First-principles data

reaction Cu(dmap)2* → Cu(CH3N(CH3)CH2C(CH3)O)(dmap)* + H* on Al/Cu-terminated θ-CuAl2(101), dmap: 1-dimethylamino-2-propoxide by optB88-vdW//rev-vdW-DF2 (remark: the same calculation in rev-vdW-DF2 missed its lab check; a bond is so stretched that an adsorbate may be little more than its pieces; the barrier may be far too high, as the path may not begin at the reactant's lowest pose; it probably has a faster way to split) → activation energy (E_a) relative to the adsorbed reactant state 1.56 eV
the reaction COOH* → CO* + OH* on Hf/N-terminated HfN(100) by RPBE//rev-vdW-DF2 → activation energy (E_a) relative to the adsorbed reactant state 0.53 eV
decomposition of surface-bound HCO to surface-bound CO and hydrogen adatom on Rh(100) by rev-vdW-DF2 (remark: this method missed its lab check) → activation energy (E_a) relative to the adsorbed reactant state 0.51 eV
CH3CH2I* → CH3CHI* + H* on Ru(0001) at a DMPD precoverage of 1.3 nm⁻², 1.59 nm² cell, dmpd: 2,4-dimethylpentadienyl by r2SCAN+rVV10//rev-vdW-DF2 (remark: the same calculation in rev-vdW-DF2 missed its lab check on clean surfaces' barriers; only an estimate, as no saddle converged; further bonds break past the saddle) → activation energy (E_a) relative to the adsorbed reactant state 0.89 eV, reverse reaction barrier with respect to separately adsorbed products 0.94 eV